DFT results

Formula & System & Theory & Remark & ΔE_seg (substitutional in bulk CoSi₂ → Ta fracture surface, negative means binding) [eV] \\
\hline
C on a Si site at the Si-terminated CoSi₂(111)/bcc Ta(110) coincidence interface & A = 1.22 nm² per solute, coincidence lattice of 5:8 surface meshes, azimuthal rotation 24.7°, Ta strained by 0.5% and -1.5% & DFT-r2SCAN & not checked against measurements; an idealized interface, with no sites tried inside the Ta; the conductor would break within itself first & -3.11 \\